At the optB88-vdW level, the (101) surface of Sc5AuCu4 (P4/mmm) (12.7 Å thick film) (remark: doubtful: it includes the strain energy of another functional's geometry) shows a surface energy per unit area of 1.66 J/m^2. According to vdW-DF-C09, Pb2Sn2TeSe3 (Cm) (remark: doubtful: it includes the strain energy of another functional's geometry) has an excess enthalpy over a mechanical mixture of P21/m PbSnSe2 and P21/m PbSnTe2 of 33.87 meV/atom.